a substitutional fluorine impurity on a host site 3.9 Å below the stepped (10-15) face of ruthenium was studied in rev-vdW-DF2, where its height of F relative to the top atomic plane of the clean surface equals -4.06 angstrom, its off-centre displacement of the fluorine atom equals 0.64 angstrom, its r(F–nearest Ru) equals 2.24 angstrom, its q<sub>Bader</sub>(F) equals -0.69 e and its maximum host-atom displacement equals 0.14 angstrom.

Within rev-vdW-DF2, Al(111) with subsurface interstitial F (F: 2.0 at./nm², strongest-binding site 2.15–4.3 Å deep) is found to have a height of F relative to the top atomic plane of the clean surface of -2.97 angstrom, a r(F–nearest Al) of 2.04 angstrom and a q<sub>Bader</sub>(F) of -1.13 e.

the F_Si defect 3.3 Å beneath the Ni/Si-terminated (010) surface of NiSi (lattice constants ordered b < a < c) was studied in rev-vdW-DF2 (remark: run without spin, though it may be magnetic), where its height of F relative to the top atomic plane of the clean surface equals -3.32 angstrom, its off-centre displacement of the fluorine atom equals 0.46 angstrom, its r(F–nearest Ni) equals 2.05 angstrom, its q<sub>Bader</sub>(F) equals -0.73 e and its maximum host-atom displacement equals 0.15 angstrom.

Within rev-vdW-DF2, Si/Ti-terminated TiSi(210) with one Si atom 0.7 Å below the surface replaced by F (axes b < c < a, F relaxes off the site) is found to have a height of F relative to the top atomic plane of the clean surface of 0.33 angstrom, an off-centre displacement of the fluorine atom of 1.39 angstrom, a r(F–nearest Ti) of 2.00 angstrom, a q<sub>Bader</sub>(F) of -0.77 e and a maximum host-atom displacement of 0.12 angstrom.

Within rev-vdW-DF2, substitutional F at the W site 3.1 Å below the Si-terminated (112) surface of tetragonal WSi<sub>2</sub> (F moves off-site on relaxation) is found to have a height of F relative to the top atomic plane of the clean surface of -2.65 angstrom, an off-centre displacement of the fluorine atom of 1.25 angstrom, a r(F–nearest Si) of 1.82 angstrom, a q<sub>Bader</sub>(F) of -0.95 e and a maximum host-atom displacement of 0.33 angstrom.

Within rev-vdW-DF2, F placed in a single Ti vacancy 1.3 Å below the γ-TiAl(110) surface with Al termination (indexed on the four-atom unit cell, F moves off-site on relaxation) (remark: metastable, as a structure with a displaced host atom lies lower) is found to have a height of F relative to the top atomic plane of the clean surface of 0.31 angstrom, an off-centre displacement of the fluorine atom of 2.22 angstrom, a r(F–nearest Al) of 1.84 angstrom, a r(F–nearest Ti) of 2.08 angstrom, a q<sub>Bader</sub>(F) of -0.91 e and a maximum host-atom displacement of 0.49 angstrom.

Within rev-vdW-DF2, F_Ta defect at a depth of 3.3 Å in N-terminated ε-TaN(10-11) (F moves off-site on relaxation) is found to have a height of F relative to the top atomic plane of the clean surface of -4.33 angstrom, an off-centre displacement of the fluorine atom of 1.66 angstrom, a r(F–nearest Ta) of 2.08 angstrom, a r(F–nearest N) of 2.35 angstrom, a q<sub>Bader</sub>(F) of -0.72 e and a maximum host-atom displacement of 0.31 angstrom.

the Si-terminated NiSi<sub>2</sub>(111) slab with one F atom substituted for Si in its uppermost atomic plane (F moves off-site on relaxation) was studied in rev-vdW-DF2, where its height of F relative to the top atomic plane of the clean surface equals 0.11 angstrom, its off-centre displacement of the fluorine atom equals 1.05 angstrom, its r(F–nearest Si) equals 1.82 angstrom, its r(F–nearest Ni) equals 2.24 angstrom, its q<sub>Bader</sub>(F) equals -0.82 e and its maximum host-atom displacement equals 0.16 angstrom.

the F_Ti defect 3.8 Å beneath the Si/Ti-terminated (0001) surface of Ti<sub>5</sub>Si<sub>3</sub> (F moves off-site on relaxation) was studied in rev-vdW-DF2, where its height of F relative to the top atomic plane of the clean surface equals -4.19 angstrom, its off-centre displacement of the fluorine atom equals 1.15 angstrom, its r(F–nearest Ti) equals 2.10 angstrom, its r(F–nearest Si) equals 2.20 angstrom, its q<sub>Bader</sub>(F) equals -0.85 e and its maximum host-atom displacement equals 0.34 angstrom.